KCrS2 (space group R3m), Pb substituting for Cr, 1 in 7 by HSE12s -> computed widest gap near the Fermi level 0.894 eV, computed gap between filled and empty levels 0.894 eV, net spin moment of the cell 17 μB, largest spin moment on one atom 3.077 μB
trigonal BiSeSn (space group P3m1) by r2SCAN+rVV10 -> volume 30.2 Å³/atom
rhombohedral Cl$_{6}$MnSnTl$_{2}$ (space group R-3) by GGA-PBEsol (remark: not the ground state) -> mean electron mass 0.89 m_e
tetragonal GeSc$_{2}$Te$_{4}$ (space group I-4) by HSE06 hybrid DFT -> computed band gap 0.90 eV
Chevrel phase CaMo$_{6}$S$_{8}$, $\mathrm{Cl_{S}}$ defect (next to 1 Ca and 3 Mo), sublattice concentration 1/16 by r2SCAN meta-GGA -> substitution energy -0.39 eV
orthorhombic BaBi$_{2}$O$_{6}$ (space group Fddd) by HSE06 hybrid DFT -> lattice constant a 7.922 Å, lattice constant b 8.112 Å, lattice constant c 19.21 Å, density 7.006 g/cm³, mean distance to the nearest neighbour 2.158 Å, shortest distance between two atoms 2.094 Å
rhombohedral CoNiRu$_{2}$ (space group R-3m) by MACE-MPA-0 (machine-learned potential) -> energy of formation 0.19 eV/atom
trigonal Co$_{6}$FePd (space group P3m1) by HSE06 hybrid DFT -> largest spin moment on one atom 3.061 μB
monoclinic CdMg$_{3}$Se$_{6}$Zn$_{2}$ (space group Cm), $\mathrm{P_{Se}}$ defect (site 2 of 6), sublattice concentration 1/18 by PBEsol+D3(BJ) (remark: doubtful) -> computed widest gap near the Fermi level 1.229 eV, computed gap between filled and empty levels 0.000 eV
La8CuSn2 (space group P-1) by r2SCAN meta-GGA -> lowest optical phonon at the zone centre (negative if imaginary) 20.71 cm⁻¹
cubic B$_{12}$BaY (space group Fm-3m) by HISS -> density of states within about 0.4 eV of the Fermi level 0.061 states/eV per atom
tetragonal AlNb$_{2}$Ru$_{3}$ (space group P4/mmm), neutral $\mathrm{Nb_{Ru}}$ defect (8-fold site), supercell of 24 atoms by TM -> density of states within about 0.4 eV of the Fermi level 0.484 states/eV per atom